Calculated properties

r2SCAN+rVV10 with HSE06 band edges predicts that a sulfur dopant on a chlorine site (S_Cl) in Cl2 I2 Ta1 in Immm, No. 71 (host decomposition products as atomic reservoirs) has a formation energy with Fermi level at valence band top (charge +1) of 1.11 eV, a formation energy with Fermi level at valence band top (charge 0) of 1.64 eV and a formation energy with Fermi level at valence band top (charge -1) of 2.80 eV.